First-principles data

Within rSCAN, monoclinic ordered PtGe0.5Si0.5 in Cm (remark: doubtful: it includes the strain energy of another functional's geometry) is found to have a heat of formation of -0.44 eV/atom. hexagonal ZnZr3 in P63/mmc was studied in SG4, where its heat of formation equals -0.10 eV/atom. Ba3NBi in P63/mmc was studied in PET-OMAD-S+D3(BJ) (machine-learned potential), where its heat of formation equals -0.93 eV/atom. Within r2SCAN+SOC, orthorhombic ordered CsBr0.75I0.25 in Cmmm is found to have a heat of formation of -2.05 eV/atom. Within r2SCAN+SOC, MoSi2-type Zr2Pd in I4/mmm is found to have a heat of formation of -0.50 eV/atom. rhombohedral ordered Sn0.25Ge0.75 in R-3m was studied in PBEsol+SOC (remark: doubtful: it includes the strain energy of another functional's geometry), where its heat of formation equals 0.04 eV/atom. CsAlS2 in C2/c was studied in r2SCAN, where its heat of formation equals -1.58 eV/atom. monoclinic Sr2MgZr3N6 in C2/m was studied in r2SCAN, where its heat of formation equals -1.55 eV/atom. Within TM, Li2BeSnSe4 in I-4 is found to have a heat of formation of -0.85 eV/atom. rhombohedral Na3AuSe2 in R-3c was studied in PBEsol, where its heat of formation equals -0.84 eV/atom. trigonal GaAl2BSb4 in P3m1 was studied in r2SCAN-L, where its heat of formation equals 0.02 eV/atom. Within HSE06, cubic ordered CsCd0.5Zn0.5F3 in Fm-3m is found to have a heat of formation of -2.60 eV/atom. tetragonal ScTiCuGa in P4mm was studied in LDA, where its heat of formation equals -0.37 eV/atom. Within rVV10, monoclinic H2Pb2Se2BrCl in Cm is found to have a heat of formation of -0.58 eV/atom. CaCu3Ge in P4mm was studied in r2SCAN, where its heat of formation equals -0.21 eV/atom. Within optB88-vdW, Mg4SiGe3N8 in P1 (remark: doubtful: it includes the strain energy of another functional's geometry) is found to have a heat of formation of -0.88 eV/atom.